Calculated properties

## non-crystalline In–Ga–Zn oxide with [In]:[Ga]:[Zn] = 2:3:1, Ga atom (neighbours O at 1.76, 1.76 and 1.79 Å; nearest metal Zn at 2.90 Å; 2.37 Å from the defect) at an O vacancy (charge +2; the missing O was bonded to 2 In and 2 Ga; nearest metals Ga at 2.4 Å, In at 2.5 Å, Ga at 2.6 Å, In at 2.9 Å and In at 3.6 Å)
r2SCAN ΔSCF results
remark: not checked against measurements; a learned potential made the glass; without the cell's charged background, about 0.2 eV higher per unit of positive charge
core-level Ga 2p binding-energy shift (relative to its element's mean in the defect-free film): 0.72 eV

## single Nb adatom on a free monolayer of MoS2, with one top S in 16 missing, no reaction with the surface
rev-vdW-DF2 results
remark: the same calculation in r2SCAN+rVV10 missed its lab check; the program warned about an electronic state
binding energy against the free atom (positive if bound): 5.90 eV

## monoclinic zirconia, F interstitial paired with a substitutional Ti impurity at the Zr site, spin-1/2 center with charge -2 and roughly C1 symmetry
DD-PBE0 on HSE06 geometries results
net spin on all the F atoms: 0.00 electrons
net spin on all the O atoms: 0.08 electrons
net spin on all the Ti atoms: 0.90 electrons
net spin on all the Zr atoms: 0.02 electrons

## dangling bond on a silicon atom with two Si and one O nearest neighbors, in the vicinity of the HfSiO4/Si(001) interface, 0.7 Å into the Si from interface 1, the upper (001) face of Si against HfSiO4, total charge 0, reaction: Si• + H2O → Si-OH + H
HISS results
remark: one path at one site in one model; the released atom ends up bonded, not free; more than one step, with one saddle converged; not checked against measurements
reverse barrier: 1.20 eV

## bixbyite indium oxide (space group Ia-3), substitutional N impurity at the O site paired with a substitutional Ga impurity at the In site, charge +2, spin 1/2, on the In site with 6 O at a mean 2.19 Å, about C1 symmetry, nucleus: N with 1 O at 1.36 Å, 1 Ga at 1.92 Å and 1 In at 2.54 Å, part of the defect and with the most spin
r2SCAN on HSE06 geometries results
quadrupole coupling eQVzz/h of ¹⁴N: -5.06 MHz
net spin on the atom (in its Voronoi cell): 0.702 electrons

## 4H-SiC (space group P63mc), Sc on Si's site next to vanadium (V, which isn't a vacancy) on Si's site, 4H polytype, charge +1, spin 1/2, on the quasi-cubic site of Si and the quasi-cubic site of Si, about C1 symmetry, nucleus: Si with 4 C at 1.86 to 1.88 Å, 1.86 Å from the atom with the most spin, mean of 2 alike
r2SCAN on HSE06 geometries results
remark: the isotropic part lacks core polarization
isotropic ²⁹Si hyperfine coupling a: 25.4 MHz
axial ²⁹Si hyperfine coupling b (A∥ = a + 2b): -0.64 MHz

## monoclinic hafnium oxide, O-site vacancy paired with a substitutional Sc impurity at the Hf site, O site, CN = 4 (Hf), d_avg = 2.20 Å, M = 1 μB (q = 0), 0 μB (q = -1), metastable at q = 0
DFT-r2SCAN results
remark: such values missed their lab check
relaxation energy (charge 0, from the geometry of charge -1): 0.93 eV
Huang Rhys factor (charge 0, from the geometry of charge -1): 27
effective phonon energy (charge 0, along the 0/-1 configuration coordinate): 27 meV
relaxation energy (charge -1, from the geometry of charge 0): 0.91 eV
Huang Rhys factor (charge -1, from the geometry of charge 0): 26
effective phonon energy (charge -1, along the 0/-1 configuration coordinate): 27 meV

## the gas-phase dissociative ionization e⁻ + MnCp(C2Me2)(CO) → MnCp(C2Me2)⁺ + CO + 2 e⁻, C2Me2: 2-butyne
r2SCAN-D4//ωB97X-D3(BJ) results
remark: not checked against measurements; a ground state's spin is unsure
thermochemical threshold energy at 0 K: 7.26 eV